Simulation summary

* palladium (Pd): B3LYP spin moment of Pd 0.48 μB